Calculated properties

1. cubic TbPd4Au (F-43m): DFT-PBEsol electronic density of states near the Fermi level (within about 0.2 eV) 1.741 states/eV per atom, spin polarisation in the vicinity of the Fermi level -67.66 %, largest on-site spin moment 5.848 Bohr magnetons
2. trigonal W4RuRhAl6 (P-3m1): DFT (LDA) (remark: doubtful: it includes the strain energy of another functional's geometry) E_form -0.3 eV per atom
3. monoclinic Al3Ga3S6TeSe2 (Cm): DFT (r2SCAN) (remark: doubtful) CBM effective mass 0.38 m0
4. tetragonal Ti3VRh4 (I4/mmm): DFT (r2SCAN) theoretical bandgap energy 0.0 eV
5. ScCoC2 (Amm2): hybrid DFT (HSE06) (remark: doubtful) average Fermi velocity 3.086 10⁵ m/s
6. hexagonal MgZrPt (P-62m): MS0 electronic density of states near the Fermi level (within about 0.2 eV) 0.754 states/eV per atom
7. monoclinic Cs2UO2Br4 (C2/m): DFT-PBEsol Debye temperature from elastic constants 102.1 K
8. monoclinic K3LuH2F4 (C2/m): vdW-DF-C09 theoretical direct gap Eg,dir 4.319 eV